Simulation summary

crystal & case & theory & remark & result \\
\hline
Si$_{52}$N$_{56}$H$_{16}$ supercell representing Si-rich amorphous SiN:H with 13 at% H & one N2 molecule, lowest-energy solute site in one amorphous cell, centred 2.09 Å from the nearest atom of the solute-free host, minimum solute–host separation r(N–H) = 2.23 Å & r²SCAN+rVV10 & not checked against measurements; the glass is a bond-switching model; for the intact gas, which may also react with the glass & E$_{sol}$ (vs. free gas, < 0 if bound) 0.27 eV; ΔZPE of dissolution 0.05 eV \\
amorphous In-Ga-Zn-O (In:Ga:Zn = 2:1:2) & O atom (bonded to 1 In, 1 Ga and 1 Zn; 2.99 Å from the defect) at an O vacancy holding one H (charge -1; as H on metal; the missing O was bonded to 1 Ga and 3 Zn; nearest metals Zn at 1.7 Å, Ga at 2.1 Å, Zn at 2.5 Å, Zn at 2.8 Å and In at 2.8 Å) & r²SCAN & not checked against measurements; a learned potential made the glass; it may ionize in a larger cell; metals trap two of the electrons, and in HSE06 such forms are almost never as stable as charge +1; without the cell's charged background, about 0.2 eV higher per unit of positive charge; with the core hole its sign may differ & O 1s binding energy shift in the initial-state approximation, relative to the O mean in the pristine film -0.15 eV; O 1s binding energy shift in the initial-state approximation, relative to the same atom without the defect 0.10 eV \\
gallium zinc oxide (amorphous, 5 Ga per 1 Zn) & Ga atom (neighbours O at 1.87, 1.93, 1.96 and 2.05 Å; H at 1.63 Å; nearest metal Ga at 2.88 Å; 1.63 Å from the defect) at an O vacancy with one H 2.1 Å away (charge -1; as H on metal; the missing O was bonded to 3 Ga; the metals nearest to the vacant site are Ga at 1.5 Å, Ga at 1.7 Å, Ga at 2.5 Å, Ga at 3.5 Å and Zn at 3.5 Å) & LAK on r²SCAN geometries & such values missed their lab check; a learned potential made the glass; metals trap two of the electrons & quadrupole interaction constant C_Q of the ⁷¹Ga nucleus 11.6 MHz; quadrupolar asymmetry parameter η$_Q$ 0.83 \\
4H-SiC & interstitial C complexed with a Cl atom occupying a C lattice site, at the h site of C, total magnetic moment 1 μ_B for q = 0 and 0 μ_B for q = -1 & r²SCAN & it has rearranged away from the named sites; such energies were too low in their lab check & optical ionization energy (vertical) for electron detrapping from charge -1 0.56 eV; photon energy of vertical emission on hole capture at charge -1, if radiative 2.05 eV \\
amorphous In-Ga-Zn-O (In:Ga:Zn = 1:3:6) & mean spectrum of 8 random O atoms, pristine structure from quench run 6, 1 eV line broadening, absolute energy scale set by the measured peak of ZnO & r²SCAN with a full core hole & not checked against measurements; a learned potential made the glass & height of the only peak in the O K-edge absorption cross-section 1.02 Mb \\
amorphous HfAl2O5 & one Ar atom, at one cell's bottleneck, in a ring of 4 Al, 1 Hf and 5 O atoms, centred 1.84 Å from the nearest atom of the undisturbed glass, closest contact Ar to O 2.38 Å & r²SCAN on r²SCAN+rVV10 geometries & not checked against measurements; a learned potential made the glass & permeation activation energy E$_P$ (maximum along the most favorable pathway through the glass, measured from the free gas) 5.00 eV \\
In on W's site in amorphous WSi2 & mean over sites & r²SCAN & not checked against measurements; a learned potential made the glass; some hops differ from the host atom's; only 2 sites gave a value; sites were chosen for an easy hop of the host's atom & dopant–vacancy pair binding energy, adjacent W vacancy, positive if attractive 0.64 eV \\
single B atom inserted into amorphous Ti$_{35}$Al$_{15}$N$_{50}$ & one model cell, saddle point controlling the easiest unbounded migration path, neighbouring N (1.36 Å) and Ti (2.14, 2.21, 2.40 Å), no ZPE & r²SCAN & not checked against measurements; the glass itself settled at a saddle, which makes this unsure; for H in metallic glasses such barriers are mostly above the measured ones; a learned potential made the glass & effective permeation barrier per atom, relative to α-rhombohedral B 2.31 eV \\